Computed values

Formula & Symmetry & System & Method & Remark & Result \\
\hline
Th2N2S(11-20) slab & P-3m1 & 12.0 Å slab & DFT (r2SCAN) & - & theoretical minimum direct band gap 1.796 eV \\
MgZn6O7 & R3m & neutral Mg-on-Zn antisite (site 5 of 6), 42-atom cell & DFT-PBEsol & - & theoretical largest eigenvalue gap in the neighborhood of the Fermi level 0.890 eV; theoretical ε(lowest unoccupied) − ε(highest occupied) 0.890 eV \\
InPd2Th2(100) slab & P4/mbm & 7.8 Å slab & r2SCAN+D3(BJ)-ATM+SOC & - & electronic DOS in a window of about ±0.2 eV centered on the Fermi energy 0.729 states/eV per atom \\
SnAuPd4(110) slab & C2/m & 14.2 Å slab & DFT (r2SCAN) & - & workfunction 4.68 eV \\
Al5RhIr4(110) slab & P4/mmm & 8.5 Å slab & DFT (r2SCAN) & - & surface energy γ 2.11 J/m^2 \\
ZnBaSeS & P2/m & - & DFT (r2SCAN) & - & VRH shear modulus G 13.94 GPa; Hill Young's modulus EH 35.74 GPa; E_mix (ref. BaZnSe2 and BaZnS2, both P42/m) -0.574 meV atom⁻¹; isotropic Poisson ratio (VRH) 0.282; polycrystalline longitudinal elastic wave velocity vl 3.442 km/s; S-wave velocity of the polycrystalline material 1.896 km/s \\
Zr2Ni2GeSb & Fdd2 & - & DFT (r2SCAN) & - & length of lattice vector a 8.478 Å; unit-cell parameter b 8.482 Å; cell length c 11.95 Å \\
Co5V2Ta(100) slab & I4/mmm & 3.6 Å slab & BEEF-vdW & - & theoretical band-gap energy 0.00 eV \\
Zr2Hf5C3N4 & Cm & Sn_Zr defect (next to 3 C and 3 N), 1 out of 6 & DFT (r2SCAN) & - & electronic DOS in a window of about ±0.4 eV centered on the Fermi energy 0.240 states/eV per atom \\
MgHgCdO3 & Cc & - & DFT-PBEsol & - & heat of formation -1.33 eV per atom \\
CuRh(101) slab & I41/amd & 9.9 Å slab & DFT-PBEsol & - & surface energy γ 2.24 J/m^2 \\
SnCoLa5 & P4/mmm & neutral Co_Sn defect, 28-site supercell & DFT (r2SCAN) & - & average outward displacement of the defect's nearest neighbors -0.127 Å; maximum displacement of a host atom from its unrelaxed position 0.337 Å \\
layered perovskite potassium tetrafluorozincate(100) slab & - & 10.2 Å slab & hybrid DFT (HSE06) & - & electron affinity χ 1.10 eV \\
Ti2MgC & R3m & - & PBEsol+DMFT & - & largest long-lived d-shell local moment in the paramagnetic state 0.120 Bohr magnetons; instantaneous d-shell moment (maximum over sites) 1.592 Bohr magnetons; quasi-particle mass in units of the bare band mass 1.119 \\
Pd2Co3Fe(11-20) slab & P3m1 & 5.2 Å slab & hybrid DFT (HSE06) & - & total magnetic moment per atom 1.65 Bohr magnetons per atom \\
InAlGa2SbAs3 & Pmm2 & - & mBEEF & - & E_mix (ref. InAl3SbAs3 and InGa3SbAs3, both Pmm2) 9.256 meV atom⁻¹ \\
Cd2MgS2Se & Imm2 & Bi_Se defect, 1 out of 5 & hybrid DFT (HSE06) & - & length of lattice vector a 4.122 Å; unit-cell parameter b 4.237 Å; cell length c 17.99 Å; ⟨d⟩ from the doped site to its 4 NNs 2.823 Å; ΔV_atom/V_atom 1.962 % \\
TiPdNi4 & F-43m & neutral Ni vacancy, 24-atom cell & DFT (r2SCAN) & - & electronic DOS in a window of about ±0.4 eV centered on the Fermi energy 0.941 states/eV per atom; electron spin polarization in an energy window around EF -34.37 %; net magnetic moment of the simulation cell (spin only) 4.822 Bohr magnetons; maximum atom-resolved spin moment 0.496 Bohr magnetons \\
Sc5C & R-3m & (11-20) surface, 8.1 Å film & hybrid DFT (HSE06) & - & electronic DOS in a window of about ±0.2 eV centered on the Fermi energy 0.798 states/eV per atom \\
Al6As5N & P31m & - & PET-OMAD-S (machine-learned potential) & - & average volume per atom 20.1 Å^3/atom \\
Cr4Mo(100) slab & I4/m & 9.7 Å slab & DFT (LDA) & doubtful: it includes the strain energy of another functional's geometry & surface energy γ 3.55 J/m^2 \\
NiMo2Ti3 & P4/mmm & neutral V_Ni defect, 24-site supercell & r2SCAN+rVV10 & - & electronic DOS in a window of about ±0.4 eV centered on the Fermi energy 1.144 states/eV per atom \\
Zr5Sc3N8 & R-3m & As_N defect (next to 3 Sc and 3 Zr), 1 out of 16 & DFT (r2SCAN) & - & electronic DOS in a window of about ±0.4 eV centered on the Fermi energy 0.269 states/eV per atom \\
Mo3W2Nb2(100) slab & C2/m & 14.9 Å slab & OFR2 & doubtful: it includes the strain energy of another functional's geometry & surface energy γ 3.28 J/m^2 \\